{"formula": "Nb at the symmetric [1-210] tilt grain boundary with (10-12) boundary plane in hcp Ru", "case": "on the most open Ru site of the GB, 1 solute/0.69 nm²", "xc": "r2SCAN", "remark": "this method missed its lab check", "segregation energy ΔE_seg from a bulk Ru substitutional site (negative if bound) [eV]": -0.59}